Computed values

BaFePoO6 (#5) / r2SCAN+U / atomic volume 15.8 Å3/atom
SnGe2As4 (P-42m) / r2SCAN+rVV10 / atomic volume 24.6 Å3/atom
thallium manganese hafnium selenide Tl3MnHf2Se6 (#12) / r2SCAN+rVV10 / atomic volume 25.7 Å3/atom
CoTeI (#59) / r2SCAN+rVV10 / atomic volume 26.2 Å3/atom